Q: What does r²SCAN give for La3Ni4Ge2 (space group C2/m)?
A: The La 5d electron count per atom (filled states) is 2.2, the La 5d-band center vs. EF (occupied states) is -2.20 eV, the La 4f electron count per atom (filled states) is 0.2, the La 4f-band center vs. EF (occupied states) is -1.46 eV, the Ni 3d electron count per atom (filled states) is 8.9 and the Ni 3d-band center vs. EF (occupied states) is -1.72 eV.

Task: estimate the r²SCAN result for BiCuMgS3 (space group P21/m).
Answer: Bi 6s electron count per atom (filled states) 2.0, VBM-referenced center of mass of the occupied Bi 6s partial DOS -11.32 eV, Bi 6p electron count per atom (filled states) 2.1, Cu 3d electron count per atom (filled states) 9.7, VBM-referenced center of mass of the occupied Cu 3d partial DOS -2.43 eV and S 3p electron count per atom (filled states) 5.0

Task: estimate the r²SCAN result for Y3RhIr2Zn2Sn (space group Amm2).
Answer: Y 4d electron count per atom (filled states) 2.1, Y 4d-band center vs. EF (occupied states) -2.71 eV, Rh 4d electron count per atom (filled states) 8.6, Rh 4d-band center vs. EF (occupied states) -2.39 eV, Ir 5d electron count per atom (filled states) 8.3 and Ir 5d-band center vs. EF (occupied states) -2.47 eV

Q: What does r²SCAN give for Rb2K5Au3O2 (space group I4/mmm)?
A: The O 2p electron count per atom (filled states) is 5.4 and the VBM-referenced center of mass of the occupied O 2p partial DOS is -0.42 eV.